Calculated properties

compound, system, theory, remark, result
Mn substituting for Cu at the coincidence interface of Al-terminated θ-CuAl2(001) with O-terminated α-quartz SiO2(0001), "solute on the most open Cu site, one per 1.08 nm², 3:5 cell match, 15° rotation, SiO2 strain 3.5% and -0.4%", r²SCAN, "not checked against measurements; an idealized interface, with no sites tried inside the SiO2; the partner has distorted", ΔE_seg from a substitutional site in bulk CuAl2 (negative = attractive) -0.13 eV
Mn substituting for Al at the (112)[1-10] symmetric tilt grain boundary in θ-CuAl2, one solute atom per 0.83 nm², r²SCAN, not checked against measurements, "lowest segregation energy, referenced to a substitutional site in bulk CuAl2 (negative values favour segregation) -0.46 eV"
P substituting for Al at the coincidence interface of Al-terminated θ-CuAl2(001) with two sheets of graphene, "one solute per 1.08 nm² of interface, 3:20 surface-cell match, rotation angle 15°, graphene under 3.5% and -0.4% in-plane strain", RPBE+D4, "not checked against measurements; an idealized interface, with no sites tried inside the graphene", "lowest segregation energy, referenced to a substitutional site in bulk CuAl2 (negative values favour segregation) -0.68 eV"